formula	method	first reactant's reacting Ta–I bond length [Å]	first-reactant Mayer bond order for the Ta–I bond that undergoes reaction	Hirshfeld charge of Ta in the first reactant [e]	B–H bond length (reacting bond, second reactant) [Å]	B-H Mayer BO (reacting bond, reactant 2)	Hirshfeld partial charge on the B atom of the second reactant [e]
gas-phase formation of TaH3I2 and BH2I from TaH2I3 and BH3 via ligand exchange	ωB97X-D3(BJ)	2.60	1.28	0.38	1.20	0.98	0.18